First-principles data

## Z-phase TaCrN in P4/nmm
PBEsol+DMFT results
max. long-lived d moment (PM state): 0.094 μB
max. instantaneous d moment: 1.871 μB
effective mass enhancement: 1.192

## monoclinic GdGaO₃ in C2/m, No. 12
ωB97X results
net magnetic moment μ: 1.40 μB per atom